Ca$_2$Ba$_3$Si$_2$N$_6$ (space group #15)
functional: r2SCAN
mean on site force constant (Ba): 100 N/m
mean on site force constant (Ca): 125 N/m
mean on site force constant (Si): 486 N/m
mean on site force constant (N): 219 N/m

Ga4AlSb5 (space group R3m)
functional: r²SCAN+rVV10
mean on site force constant (Ga): 132 N/m
mean on site force constant (Al): 140 N/m
mean on site force constant (Sb): 153 N/m

Bi$_6$Sr$_4$O$_{19}$ (space group #197)
functional: r2SCAN
mean on site force constant (Sr): 77 N/m
mean on site force constant (Bi): 464 N/m
mean on site force constant (O): 171 N/m

PdZn$_2$O$_4$ (space group #91)
functional: r2SCAN
mean on site force constant (Zn): 154 N/m
mean on site force constant (Pd): 614 N/m
mean on site force constant (O): 218 N/m

InNdBaO$_4$ (space group #14)
functional: r2SCAN
mean on site force constant (Ba): 91 N/m
mean on site force constant (Nd): 230 N/m
mean on site force constant (In): 284 N/m
mean on site force constant (O): 139 N/m

alpha-MoNiO$_4$ (space group #12)
functional: r²SCAN+U
mean on site force constant (Ni): 197 N/m
mean on site force constant (Mo): 801 N/m
mean on site force constant (O): 263 N/m

USrO$_4$ (space group #57)
functional: r2SCAN
mean on site force constant (Sr): 90 N/m
mean on site force constant (U): 674 N/m
mean on site force constant (O): 164 N/m

Rh2CoSn (space group I4/mmm)
functional: r2SCAN
mean on site force constant (Rh): 150 N/m
mean on site force constant (Co): 108 N/m
mean on site force constant (Sn): 198 N/m

AlInN$_2$ (space group #26)
functional: r2SCAN
mean on site force constant (In): 259 N/m
mean on site force constant (Al): 315 N/m
mean on site force constant (N): 279 N/m

pyrochlore Tc$_2$Dy$_2$O$_7$
functional: r2SCAN
mean on site force constant (Dy): 194 N/m
mean on site force constant (Tc): 443 N/m
mean on site force constant (O): 206 N/m

Mn$_2$CoS$_4$ (space group #12)
functional: r2SCAN
mean on site force constant (Co): 56 N/m
mean on site force constant (Mn): 124 N/m
mean on site force constant (S): 106 N/m

BaAs$_2$O$_6$ (space group #15)
functional: r2SCAN
mean on site force constant (Ba): 91 N/m
mean on site force constant (As): 668 N/m
mean on site force constant (O): 268 N/m